Within LAK, CuAlSnS4 (I-4) is found to have a volume of 22.6 Å³ per atom.